Formula, Space group, Case, measured, Theory, Remark, Result
CdZnNbVO7, "P1, #1", -, -, B3LYP, -, calculated largest spacing between adjacent energy levels near the Fermi level 4.661 eV; calculated energy separation between the highest filled and lowest empty states 4.661 eV
MoSeTe, P63mc, -, -, rev-vdW-DF2, -, mean atomic volume 23 Å^3/atom
TiNbSi2, "Immm, #71", "(010)-oriented surface, 8.9 Å thick film", -, WC, -, average DOS within approximately ±0.2 eV of the Fermi level 0.644 states/eV per atom
tetragonal InTe, -, "(101)-oriented surface, 11.1 Å thick film", -, DFT (PBE), -, E_vac − E_CBM 4.2 eV
RbKSe3, P1, "As substituting for Se (site 2 of 4), 1 in 18", -, HSE06 hybrid DFT, -, calculated largest spacing between adjacent energy levels near the Fermi level 0.849 eV; calculated energy separation between the highest filled and lowest empty states 0.819 eV; cell spin magnetic moment 1 μ_B; largest atomic spin magnetic moment 0.257 μ_B
α-Sc, -, "(0001)-oriented surface, 5.1 Å thick film", -, rSCAN, -, average DOS within approximately ±0.2 eV of the Fermi level 2.576 states/eV per atom
GaAl5Sb6, "Pmm2, #25", -, -, DFT (PBE), -, calculated E_g 0.9 eV
ordered Ge0.9Si0.1, "Cm, #8", "neutral Ge vacancy (V_Ge) (site 7 of 9), Si-rich limit, 30-atom supercell", -, DFT-LDA, doubtful, formation enthalpy 2.1 eV
TiBr2Cl2, "P2, #3", -, -, HSE06 hybrid DFT, -, calculated E_g 2.8 eV
PtPdGe2, Pmn21, -, -, DFT (PBEsol), -, mean atomic volume 16 Å^3/atom
ordered NiGe0.5Si0.5, -, "(100) surface slab, about 9 Å thick, with tin in place of the outermost germanium", -, DFT (PBEsol), -, workfunction 4.4 eV
PdInSn, "P3m1, #156", "(11-20)-oriented surface, 6.8 Å thick film", -, DFT (PBE), -, workfunction 4.2 eV
Zn3Cd5S4Se2Te2, Cm, -, -, DFT (PBEsol), -, mean atomic volume 26 Å^3/atom
Bi2Sb2S3Te3, "Cm, #8", "2D sheet, 1L", -, PBE+D3(BJ), -, calculated E_g 0.8 eV
Ti2Sn3S10, "C2/m, #12", "2D sheet, 2-layer slab", -, MACE-MPA-0+D3(BJ) (machine-learned potential), -, cleavage energy 0.4 J m-2
LiAlS2, R3m, "(11-20) surface, 7.6 Å film", -, PBE+D3(BJ), doubtful: it includes the strain energy of another functional's geometry, γ_surf 0.6 J m-2
fluorite-type SrF2, -, "neutral F vacancy (V_F), simulation box of 24 atoms", -, DFT (PBEsol), -, cell spin magnetic moment 1 μ_B; largest atomic spin magnetic moment 0.029 μ_B
LaAsTe, "Pnma, #62", -, -, PBEsol+D3, doubtful: it includes the strain energy of another functional's geometry, formation energy per atom -1.3 eV/atom
Ti2Ni2AlP, R3m, "neutral Ti vacancy (10-fold site), 24-atom cell, from the pure elements", -, r2SCAN meta-GGA, -, formation enthalpy 4.1 eV
Zn5S4Se, R3m, -, -, Stillinger-Weber (force field), -, arithmetic mean of the Voigt and Reuss shear moduli 27.07 GPa; E_VRH 73.23 GPa; second-order elastic constant C11 117.8 GPa; second-order elastic constant C12 63.69 GPa; second-order elastic constant C13 63.31 GPa; second-order elastic constant C33 129.8 GPa
TiSnSe4, "Imma, #74", "(110)-oriented surface, 10.6 Å thick film", -, DFT (PBE), -, IP 5.8 eV
CdMg2ZnS3Se, Cm, -, -, PET-OMAD-S (machine-learned potential), -, compression modulus 58 GPa
WMoS3O, -, sheet, -, DFT (PBEsol), -, alloy formation energy referenced to the corresponding WMoO4 and WMoS4 sheets 47.61 meV per atom
SiO2, -, "(100) surface slab, about 8 Å thick, with selenium in place of the outermost oxygen", -, DFT (PBEsol), -, IP 5.8 eV
ZrCl4, "P2/c, #13", -, -, TPSS, doubtful, harmonic average of the effective mass of holes over crystal directions 1.903 m_e
CuAu-ordered Al0.5Ga0.5N, -, -, -, LDA (VWN), doubtful: it includes the strain energy of another functional's geometry, formation energy referenced to the F-43m phases of GaN and AlN 0.894 meV per atom
Y2Sc2AlPN4, "Imm2, #44", "(010)-oriented surface, 6.8 Å thick film", -, DFT (PBEsol), -, workfunction 3.1 eV
Mg5Pb, "R32, #155", "neutral Pb vacancy (V_Pb), simulation box of 24 atoms", -, TPSS, doubtful, average DOS within approximately ±0.4 eV of the Fermi level 0.445 states/eV per atom
TaNbV2O10, "Pm, #6", -, -, r2SCAN meta-GGA, -, mean atomic volume 15 Å^3/atom
ScInGe2O7, C2, -, -, r2SCAN meta-GGA, -, calculated E_g 3.7 eV
cristobalite-like GeSe2, "I-42d, #122", -, GeSe2 (P21/c): band gap 2.5 eV (crystalline), DFT (PBEsol), -, calculated smallest direct gap 1.599 eV
ordered InP0.2As0.8, "I-4m2, #119", "(100)-oriented surface, 4.3 Å thick film", -, DFT (PBE), -, IP 5.1 eV